DFT results

At the HSE06 hybrid DFT level, a Ca-on-Ge antisite (CaGe) in Ca5Ge3O11 [P-1, No. 2] (Wyckoff 2i, at 0.45 0.43 0.27 in direct coordinates) shows an E(-/2-) - E_VBM of 2.29 eV and an E_CBM - E(-/2-) of 2.90 eV.